Simulation summary

formula  symmetry  system  theory  remark  result
rhombohedral perovskite lanthanum aluminum oxide  -  Crᵢ, in the lowest-lying minimum on its diffusion path  r2SCAN  rough, as the host's stress is far from linear; a rival form or path lies close; the supercell may bias an open shell's anisotropy; not checked against measurements  lowest principal value of the elastic dipole (positive if it expands the crystal) (charge +2, Fermi level at the valence band top) 15.4 eV; middle principal value of the elastic dipole (positive if it expands the crystal) (charge +2, Fermi level at the valence band top) 17.8 eV; highest principal value of the elastic dipole (positive if it expands the crystal) (charge +2, Fermi level at the valence band top) 34.8 eV
cubic Sc2O3  Ia-3  N on O's site next to interstitial H, in its lowest form at each charge  HSE06  not checked against measurements  lowest principal value of the elastic dipole (positive if it expands the crystal) (charge 0) 1.5 eV; middle principal value of the elastic dipole (positive if it expands the crystal) (charge 0) 3.3 eV; highest principal value of the elastic dipole (positive if it expands the crystal) (charge 0) 6.3 eV